According to r2SCAN+rVV10, the band of the wag of NH2 bonded to Hf (mixed with the Hf-N stretch of NH2 bonded to Hf; one mode per cell) at the reacting site after the step O-HfCl3* + NH3 → O-HfCl2(NH2)* + HCl (earlier: HfCl4 binds at O-H and loses Cl as HCl) on α-cristobalite SiO2(101) with a single-silanol density of 4.9 nm⁻² (1.6 nm² supercell) (remark: the product may have lower forms; less sure, as it couples to atoms that were held) has an assigned motion's contribution to the vibrational band of 59 %.
At the r2SCAN+rVV10 level, the band of the skeletal bend at CH bonded to two C (mixed with the C-C stretch of CH bonded to two C; bend of CH bonded to two C; the highest in wavenumber of 3 such; one mode per cell) at the reacting site after the step OH* + aniline → NHPh* + H2O on hydroxylated monoclinic HfO2(-111), with 2.3 terminal OH and 2.3 bridging OH per nm² (1.3 nm² cell) (remark: the product may have lower forms) shows an assigned motion's contribution to the vibrational band of 30 %.
According to r2SCAN+rVV10, the band of the rock of SiH2 bonded to two Si (mixed with the motion of the slab's own bonds; torsion of SiH2 bonded to Si; the lower in wavenumber of 2 such; one mode per cell) at the reacting site after the step Si2H6(g) → Si2H5* + H* (at the two atoms of one dimer (bare Si and bare Si)) on clean Si0.75Ge0.25(001)-2×1 (2.4 nm² cell) (remark: the product may have lower forms; less sure, as it couples to atoms that were held) has an assigned motion's contribution to the vibrational band of 19 %.
At the r2SCAN+rVV10 level, the band of the skeletal bend at Al bonded to six O (mixed with the antisymmetric Al-O stretch of O bonded to two Al and Hf; skeletal bend at Hf bonded to six O; one mode per cell) at the reacting site after the step O-H* + Hf(OMe)4 → O-Hf(OMe)3* + MeOH on hydroxylated α-Al2O3(0001), with 15.3 bridging OH per nm² (1.4 nm² cell) (remark: the product may have lower forms; less sure, as it couples to atoms that were held) shows an assigned motion's contribution to the vibrational band of 21 %.
According to r2SCAN+rVV10, the band of the rock of SiH2 bonded to C and Si (mixed with the motion of the slab's own bonds; one mode per cell) at the reacting site before the step SiH2CH3* → SiH* + CH4(g) (at two bonded surface atoms (Si-SiH2CH3 and Si-H)) on otherwise hydrogen-terminated Si(110) surface (1.3 nm² supercell) (remark: less sure, as it couples to atoms that were held) has an assigned motion's contribution to the vibrational band of 63 %.
At the r2SCAN+rVV10 level, the band of the bend of OH bonded to Zr (3 modes per cell) on hydroxylated monoclinic ZrO2(-111), with 2.3 terminal OH, 2.3 bridging OH and 2.3 H2O per nm² (1.3 nm² cell) shows an assigned motion's contribution to the vibrational band of 72 %.
According to r2SCAN+rVV10, the band of the twist of SiH2 bonded to Ge and Si (mixed with the rock of SiH3 bonded to Si; one mode per cell) at the reacting site after the step Si2H6(g) → Si2H5* + H* (at two bonded surface atoms (bare Ge and bare Ge)) on otherwise H-covered Ge(110) (1.4 nm² cell) (remark: the product may have lower forms) has an assigned motion's contribution to the vibrational band of 74 %.
At the r2SCAN+rVV10 level, the band of the umbrella of CH3 bonded to C (mixed with the wag of CH2 bonded to C and N; 4 modes per cell) at the reacting site after the step N-H* + Hf(NEtMe)4 → N-Hf(NEtMe)3* + HNEtMe on AlN(10-10) fully covered with Al–NH2 and N–H groups (one adsorbate per top-layer Al or N) (0.9 nm² supercell) (remark: noisy force constants; the product may have lower forms) shows an assigned motion's contribution to the vibrational band of 66 %.
According to r2SCAN+rVV10, the band of the rock of CH2 bonded to C and N (mixed with the rock of CH3 bonded to C; rock of NH2 bonded to Si; the lower in wavenumber of 2 such; one mode per cell) at the reacting site after the step N-H* + Hf(NEtMe)4 → N-Hf(NEtMe)3* + HNEtMe on β-Si3N4(0001) with surface densities of 6.0 nm⁻² for NH2 and 6.0 nm⁻² for NH (1.5 nm² supercell) (remark: the product may have lower forms) has an assigned motion's contribution to the vibrational band of 32 %.